Simulation summary

Calculations on a SrTiO3–LaAlO3 perovskite superlattice with (001) orientation (P4bm phase, stress-free 3/1 cation-layer sequence, a ≤ b along the pseudocubic axes) with DFT (PBEsol) (remark: the same calculation in r2SCAN+rVV10 missed its lab check; omits the quantum motion that keeps real SrTiO3 non-polar) yield a soft-mode frequency ω_s in the a direction of 44 cm^-1, a soft phonon frequency for polarization along b of 44 cm^-1, a frequency of the soft mode polarized along c of 133 cm^-1, a fractional soft-mode contribution to ε_ion along a of 0.11, a soft-mode fraction of the ionic dielectric constant along b of 0.11 and a soft-mode fraction of the ionic dielectric constant along c of 0.12.

With scalar-relativistic r2SCAN, we obtain for an isolated pair of neutral P and Lu atoms (lowest electronic state found, positive if the Lu end is positive) a dipole moment at R = 0.25 Å of 2.39 D, a dipole moment at R = 0.3 Å of 0.95 D, a dipole moment at R = 0.35 Å of -0.22 D, a dipole moment at R = 0.4 Å of 2.05 D, a dipole moment at R = 0.45 Å of 0.02 D and a dipole moment at R = 0.5 Å of 1.69 D.